DFT results

RP-type layered perovskite Ca3Zr2O7, stress-free, space group Cmc21 / r2SCAN+rVV10 (remark: not checked against measurements) / O character of the VBM: 0.95 / Zr character of the CBM: 0.83 / Ca character of the CBM: 0.10 / O character of the CBM: 0.07
TiO2 with a rutile-type crystal structure, (110) film, +0.5% epitaxial strain, Imma phase / r2SCAN+rVV10 (remark: not checked against measurements; its symmetry isn't settled) / O character of the VBM: 0.97 / Ti character of the CBM: 0.97
BaZrO3 crystallized in a perovskite lattice, (001)-oriented film under -1% biaxial strain, space group I4/mcm / r2SCAN+rVV10 (remark: not checked against measurements) / O character of the VBM: 0.98 / Zr character of the CBM: 0.88 / Ba character of the CBM: 0.07 / O character of the CBM: 0.05
anatase TiO2 co-doped with 1 B on Ti and 1 F on O sites per 8 formula units, most stable of the configurations tested, unstressed, P1 space group / r2SCAN+rVV10 (remark: not checked against measurements) / O character of the VBM: 0.95 / Ti character of the VBM: 0.05 / Ti character of the CBM: 0.97
rutile TiO2 supercell (8 formula units) containing 1 oxygen vacancy and 2 Al substituting for Ti, lowest-energy configuration found, (110) film epitaxially strained to RuO2, space group Cm / r2SCAN+rVV10 (remark: not checked against measurements) / O character of the VBM: 0.98 / Ti character of the CBM: 0.91 / O character of the CBM: 0.09
PbHfO3 crystallized in a perovskite lattice, R3c structure at its equilibrium lattice parameters / r2SCAN+rVV10 (remark: not checked against measurements) / O character of the VBM: 0.69 / Pb character of the VBM: 0.29 / Pb character of the CBM: 0.63 / O character of the CBM: 0.28 / Hf character of the CBM: 0.08
perovskite SrTiO3 with 4 Ca for Sr in 8 formula units, one quasi-random cell, (001) film at -3% biaxial strain, space group P42mc / r2SCAN+rVV10 (remark: not checked against measurements; for one orientation of the dopants) / O character of the VBM: 0.97 / Ti character of the CBM: 0.94
TiO2:Al,H (rutile, 1 Al_Ti + 1 H_i in 8 f.u.), lowest-energy config. found, (110) film, ε_biaxial = 0%, SG P1 / r2SCAN+rVV10 (remark: not checked against measurements) / O character of the VBM: 0.97 / Ti character of the CBM: 0.94 / O character of the CBM: 0.06
superlattice of alternating rutile TiO2 and HfO2 layers in the (110) orientation, period: 2 + 2 cation planes, stress: zero, space group: P-1 / r2SCAN+rVV10 (remark: not checked against measurements) / O character of the VBM: 0.99 / Ti character of the CBM: 0.91 / O character of the CBM: 0.07
(Al, V) co-doped rutile TiO2 with 1 Al and 1 V on Ti sites in 16 formula units, lowest-energy config. found, stress = 0, SG Cm / r2SCAN+rVV10 (remark: not checked against measurements) / O character of the VBM: 0.98 / V character of the CBM: 0.67 / Ti character of the CBM: 0.18 / O character of the CBM: 0.15
Ruddlesden-Popper Sr4Ti3O10 with 2 Sr replaced by La and 2 Ti replaced by Al per 2 formula units, most stable of the configurations tested, unstressed, C2 space group / r2SCAN+rVV10 (remark: not checked against measurements) / O character of the VBM: 0.97 / Ti character of the CBM: 0.95
anatase TiO2 with 3 Ga_Ti + 1 Ga_i per 16 f.u., most stable of the configurations tested, unstressed, P1 space group / r2SCAN+rVV10 (remark: not checked against measurements) / O character of the VBM: 0.97 / Ti character of the CBM: 0.97
anatase TiO2 co-doped with 1 Sr on Ti and 2 F on O sites per 16 formula units, most stable configuration found, cell and ions fully relaxed, P-4m2 symmetry / r2SCAN+rVV10 (remark: not checked against measurements) / O character of the VBM: 0.93 / Ti character of the CBM: 0.98
Ruddlesden-Popper Ca2TiO4, stress-free, space group Pbca / r2SCAN+rVV10 (remark: not checked against measurements) / O character of the VBM: 0.95 / Ti character of the CBM: 0.95
(Ba, Ta) co-doped rutile TiO2 with 1 Ba and 2 Ta on Ti sites in 16 formula units, most stable of the configurations tested, unstressed, P1 space group / r2SCAN+rVV10 (remark: not checked against measurements; the rutile cell is partly reconstructed; the rutile cell can't hold a distortion that may lower it) / O character of the VBM: 0.97 / Ti character of the CBM: 0.92 / O character of the CBM: 0.06
4-formula-unit SrTiO3 perovskite supercell with 1 La substituted for Sr and 1 Al for Ti, lowest-energy config. found, (001) film, ε_biaxial = -2%, SG P2 / r2SCAN+rVV10 (remark: not checked against measurements; for one orientation of the dopants) / O character of the VBM: 0.97 / Ti character of the CBM: 0.96
CaHfO3 crystallized in a perovskite lattice, (001)-oriented film under -3% biaxial strain, space group P21/m / r2SCAN+rVV10 (remark: not checked against measurements) / O character of the VBM: 0.94 / Hf character of the VBM: 0.05 / Hf character of the CBM: 0.83 / Ca character of the CBM: 0.09 / O character of the CBM: 0.08
perovskite-phase CaTiO3 with 2 aluminum substituted for titanium and 1 oxygen vacancy for every 8 formula units, most stable of the configurations tested, unstressed, P1 space group / r2SCAN+rVV10 (remark: not checked against measurements) / O character of the VBM: 0.95 / Ti character of the CBM: 0.95
TiO2 (anatase, 16 f.u.) with Ga on 1 of the Ti sites and 1 H in interstitial positions, most stable of the configurations tested, unstressed, P1 space group / r2SCAN+rVV10 (remark: not checked against measurements) / O character of the VBM: 0.97 / Ti character of the CBM: 0.98
perovskite SrTiO3 with 2 In for Ti and 1 O vacancy in 8 formula units, lowest arrangement found, stress-free, space group P1 / r2SCAN+rVV10 (remark: not checked against measurements) / O character of the VBM: 0.97 / Ti character of the CBM: 0.94
8-formula-unit CaTiO3 perovskite supercell with 1 Ga substituted for Ti and 1 F for O, most stable of the configurations tested, unstressed, P1 space group / r2SCAN+rVV10 (remark: not checked against measurements) / O character of the VBM: 0.94 / Ti character of the CBM: 0.94 / O character of the CBM: 0.05
rutile-structured TiO2 with Ti-site Ge substitution (1 in 8 f.u.), (110)-oriented film under +2% biaxial strain, space group C2/m / r2SCAN+rVV10 (remark: not checked against measurements; for one orientation of the dopants) / O character of the VBM: 0.99 / Ti character of the CBM: 0.88 / O character of the CBM: 0.07 / Ge character of the CBM: 0.05
TiO2 with a rutile-type crystal structure, (111) thin film, in-plane strain 25% of that for lattice matching to IrO2, film space group C2/m / r2SCAN+rVV10 (remark: not checked against measurements; its symmetry isn't settled) / O character of the VBM: 0.97 / Ti character of the CBM: 0.97
SrHfO3 crystallized in a perovskite lattice, (001)-oriented film under +3% biaxial strain, Pnma phase / r2SCAN+rVV10 (remark: not checked against measurements) / O character of the VBM: 0.95 / Hf character of the CBM: 0.81 / Sr character of the CBM: 0.13 / O character of the CBM: 0.06
(La, F) co-doped rutile TiO2 with 1 La replacing Ti and 1 F replacing O in 8 formula units, most stable of the configurations tested, unstressed, P1 space group / r2SCAN+rVV10 (remark: not checked against measurements; the rutile cell is partly reconstructed) / O character of the VBM: 0.96 / Ti character of the CBM: 0.93 / O character of the CBM: 0.06